Computed values

We ran DFT-PBEsol on the band of the symmetric Mo-Cl stretch of Cl bonded to Mo (one mode per cell) at the reacting site after the step O-H* + O-MoOCl3* → (O)2MoOCl2* + HCl (earlier: MoOCl4 binds at O-H and loses Cl as HCl) on amorphous SiO2 surface carrying 4.1 × 10¹⁴ OH/cm² (1.5 nm² cell) (remark: one small patch, and a learned potential made the glass; another conformer than in r2SCAN+rVV10; the product may have lower forms) and found that its d_avg of the bonds involved in the stretching mode is 2.293 Å.

When the band of the symmetric Mo-C stretch of CH2 bonded to three Mo (mixed with the rock of CH2 bonded to three Mo; 2 modes per cell) at the reacting site after the step Me* → CH2* + H* (earlier: Me is adsorbed alone) on clean Mo(110) (1.1 nm² cell) is calculated with DFT-PBEsol (remark: the product may have lower forms), the d_avg of the bonds involved in the stretching mode is 2.197 Å.

When the band of the antisymmetric N-C stretch of CH3 bonded to N (one mode per cell) at the reacting site after the step SiMe3(NMe2) → SiMe3* + NMe2* on bare GaN(10-10) surface (1.0 nm² cell) is calculated with rev-vdW-DF2 (remark: the product may have lower forms), the d_avg of the bonds involved in the stretching mode is 1.451 Å.

We ran DFT-PBEsol on the band of the Si-N stretch of NH2 bonded to Si (mixed with the motion of the slab's own bonds; one mode per cell) at the reacting site before the step N-H* + SiHCl3 → N-SiHCl2* + HCl on β-Si3N4(0001) covered with NH2 (6.0 nm⁻²) and NH (6.0 nm⁻²) (1.5 nm² cell) and found that its d_avg of the bonds involved in the stretching mode is 1.732 Å.